orthorhombic TiNi2Cu [Pmmn] was studied in hybrid DFT (HSE06), where its density of states within about 0.4 eV of the Fermi level equals 0.377 states/eV per atom.
Within DFT (PBEsol), the (0 0 1) monoclinic CaAuGa surface [C2/m] (10.7 Å film) is found to have a surface energy of 0.70 J/m².
A neutral Cu vacancy in Cu4I3Cl [P-43m] (32-atom cell, from the pure elements) was studied in PET-OMAD-S (machine-learned potential), where its formation energy equals -0.62 eV.
Within HISS, the (010) surface of CdHg4SeTe4 [Imm2] (9.1 Å film) is found to have a theoretical smallest direct gap of 1.563 eV.
Within DFT (r2SCAN), the As_Se defect in monoclinic BaAg2SiSe2Te2 [C2] (1 in 8) is found to have a lattice constant a of 10.23 Å, a lattice constant b of 8.541 Å, a lattice constant c of 7.214 Å, a mean distance from the doped site to its nearest neighbour of 2.318 Å and a change in volume per atom of 0.215 %.
The (010) surface of SrAu2SnS4 [I222] (19.0 Å film) was studied in PET-OMat-S (machine-learned potential), where its surface energy equals 0.30 J/m².
the (1 1 0) tetragonal TaZn8 surface [I4/mmm] (11.6 Å film) was studied in hybrid DFT (HSE06), where its theoretical band gap equals 0.00 eV.
Within DFT (PBEsol), the (1 0 0) orthorhombic ordered Hf0.5Zr0.5Zn2 surface [Immm] (4.3 Å film) is found to have a density of states within about 0.2 eV of the Fermi level of 1.195 states/eV per atom.
A neutral O interstitial in PtPd4Ni4 [I4/mmm] (27-atom cell) was studied in hybrid DFT (HSE06) (remark: doubtful: the run may have ended in a false, metastable or unconverged electronic or spin state), where its density of states within about 0.4 eV of the Fermi level equals 0.298 states/eV per atom, its spin polarisation near the Fermi level equals -37.64 %, its net spin moment of the cell equals 17.77 μB and its largest spin moment on one atom equals 1.390 μB.
the (0 0 1) tetragonal Zr2TiO6 surface [P42/mnm] (14.1 Å film) was studied in DFT (PBEsol), where its ionization potential equals 4.68 eV.
A freestanding sheet of PbSnSe2 was studied in vdW-DF3-opt2 (remark: doubtful), where its electron affinity equals 5.18 eV.
The Sb_Si defect in tetragonal Zr2Si [I4/mcm] (1 in 8) was studied in HSEsol, where its density of states within about 0.4 eV of the Fermi level equals 0.356 states/eV per atom.